Crystal, Case, Functional, Remark, Quadrupole coupling eQVzz/h of ¹⁴N [MHz]
AlN, "V(N)-Si(Al) complex, charge -3, spin 1/2, about Cs symmetry, nucleus: N with 3 Al at 1.80 to 1.82 Å, 2.66 Å from the atom with the most spin, mean of 2 alike", r²SCAN on HSE06 geometries, "the sign means little, as η is near 1", 0.23